First-principles data

| formula | space group | system | method | remark | result |
|---|---|---|---|---|---|
| HfInPd2 | #123 | substitutional lead on the indium site, +1.6% biaxial strain in the (001) plane (indexed on the ordered cell), 1 in 8 | r²SCAN | - | average DOS within approximately ±0.4 eV of the Fermi level 0.467 states/eV per atom |
| AlCu4Mg19Pd8 | #8 | - | HSE06 | - | average DOS within approximately ±0.4 eV of the Fermi level 0.286 states/eV per atom |
| GaPdSc3Sn | #139 | - | WC | - | average DOS within approximately ±0.4 eV of the Fermi level 0.802 states/eV per atom |
| NiPdSnZr | #216 | - | MS-PBEl | - | average DOS within approximately ±0.4 eV of the Fermi level 0.491 states/eV per atom |
| Mo8Ti | #139 | neutral titanium on the molybdenum site (next to 6 Mo and 2 Ti), cell size N_atoms = 27 | r2SCAN+rVV10 | - | average DOS within approximately ±0.4 eV of the Fermi level 0.578 states/eV per atom |
| AuSnSb2 | I-42d | - | r2SCAN+SOC | - | average DOS within approximately ±0.4 eV of the Fermi level 0.430 states/eV per atom |
| hexagonal nickel nitride | - | substitutional platinum on the nickel site, 1 in every 18 substituted | r2SCAN-L | - | average DOS within approximately ±0.4 eV of the Fermi level 0.706 states/eV per atom |
| MoIr3 | P63/mmc | Cu substituting for Mo, 1 in 6 | PBEsol | - | average DOS within approximately ±0.4 eV of the Fermi level 0.612 states/eV per atom |
| AlGa8Ni6 | #148 | substitutional zinc on the gallium site (6-fold site), 1 in every 16 substituted | PBEsol | - | average DOS within approximately ±0.4 eV of the Fermi level 0.294 states/eV per atom |
| Bi2Cu2InO4Se2 | #139 | substitutional germanium on the indium site, 1 in every 4 substituted | LDA | - | average DOS within approximately ±0.4 eV of the Fermi level 0.248 states/eV per atom |
| NV2Zn | #194 | - | WC | - | average DOS within approximately ±0.4 eV of the Fermi level 0.664 states/eV per atom |
| Ir3Sn7 | Im-3m | - | r2SCAN+rVV10 | - | average DOS within approximately ±0.4 eV of the Fermi level 0.223 states/eV per atom |
| Au5Ag4In6 | Cm | Zn substituting for Ag (site 3 of 4), 1 in 12 | vdW-DF-C09 | - | average DOS within approximately ±0.4 eV of the Fermi level 0.347 states/eV per atom |
| Pt2Yb | #227 | neutral vacant ytterbium site, cell size N_atoms = 24 | HSE06 | - | average DOS within approximately ±0.4 eV of the Fermi level 0.550 states/eV per atom |
| Al6NbTi | #12 | - | WC | - | average DOS within approximately ±0.4 eV of the Fermi level 0.331 states/eV per atom |
| GaGeRu4Zn2 | #123 | neutral vacant gallium site, cell size N_atoms = 32 | PBEsol | - | average DOS within approximately ±0.4 eV of the Fermi level 1.094 states/eV per atom |
| CoHfIn5 | #123 | substitutional cadmium on the indium site (12-fold site), 1 in every 20 substituted | r2SCAN+rVV10+SOC | - | average DOS within approximately ±0.4 eV of the Fermi level 0.407 states/eV per atom |
| vanadium monoselenide | #194 | substitutional phosphorus on the vanadium site, 1 in every 18 substituted | r²SCAN | not the ground state | average DOS within approximately ±0.4 eV of the Fermi level 0.212 states/eV per atom; degree of spin polarisation around E_F 48.03 %; net spin magnetic moment per cell 49.85 Bohr magnetons; largest single-site spin moment (m_max) 2.667 Bohr magnetons |
| Sc4Ni5Zn | P4/mmm | neutral Zn vacancy, 40-atom cell | HSE06 | - | average DOS within approximately ±0.4 eV of the Fermi level 0.471 states/eV per atom |
| S8TaW3 | #44 | - | HISS | - | average DOS within approximately ±0.4 eV of the Fermi level 0.158 states/eV per atom |
| AgAu2CoIn | #156 | substitutional aluminum on the cobalt site, 1 in every 6 substituted | PBEsol | - | average DOS within approximately ±0.4 eV of the Fermi level 0.732 states/eV per atom; degree of spin polarisation around E_F -48.74 %; largest single-site spin moment (m_max) 1.332 Bohr magnetons |
| Hf2N6Sc3Zr | #12 | substitutional bismuth on the scandium site (site 2 of 2), 1 in every 12 substituted | PBEsol | - | average DOS within approximately ±0.4 eV of the Fermi level 0.235 states/eV per atom |
| MgMoPd6 | #123 | neutral molybdenum on the palladium site (next to 2 Mg, 2 Mo and 8 Pd), cell size N_atoms = 32 | r²SCAN | - | average DOS within approximately ±0.4 eV of the Fermi level 0.583 states/eV per atom |
| CCo2MgRh | #123 | - | PBEsol | - | average DOS within approximately ±0.4 eV of the Fermi level 0.799 states/eV per atom; degree of spin polarisation around E_F -35.74 %; largest single-site spin moment (m_max) 0.510 Bohr magnetons |
| Heusler Co2GeMn | - | substitutional cadmium on the manganese site, dopant: Cd, 12.5% | PBEsol | - | average DOS within approximately ±0.4 eV of the Fermi level 0.460 states/eV per atom; degree of spin polarisation around E_F 52.05 %; net spin magnetic moment per cell 35.01 Bohr magnetons; largest single-site spin moment (m_max) 3.005 Bohr magnetons |
| ordered Sn0.25Si1.25Ge0.5C | #6 | neutral vacant silicon site (site 2 of 5), cell size N_atoms = 24 | PBEsol | doubtful | average DOS within approximately ±0.4 eV of the Fermi level 0.145 states/eV per atom |
| ordered W0.25Mo0.75P1.5As0.5 | #8 | substitutional selenium on the phosphorus site (site 2 of 6), 1 in every 18 substituted | optB88-vdW | - | average DOS within approximately ±0.4 eV of the Fermi level 0.227 states/eV per atom |
| Ir3Mn | #221 | - | r²SCAN | - | average DOS within approximately ±0.4 eV of the Fermi level 0.898 states/eV per atom; degree of spin polarisation around E_F 57.43 %; largest single-site spin moment (m_max) 3.026 Bohr magnetons |
| Co2Zr3Ge4 | C2/m | - | HSE06 | - | average DOS within approximately ±0.4 eV of the Fermi level 0.419 states/eV per atom |
| CuNi4Ti | #216 | substitutional hafnium on the titanium site, 1 in every 4 substituted | vdW-DF3-opt1 | - | average DOS within approximately ±0.4 eV of the Fermi level 0.721 states/eV per atom |
| ordered V3Sn0.5Ge0.5 | #200 | - | r²SCAN | - | average DOS within approximately ±0.4 eV of the Fermi level 1.251 states/eV per atom |
| Ag2Al9Ti | #123 | substitutional magnesium on the silver site, 1 in every 8 substituted | HSE06 | - | average DOS within approximately ±0.4 eV of the Fermi level 0.332 states/eV per atom |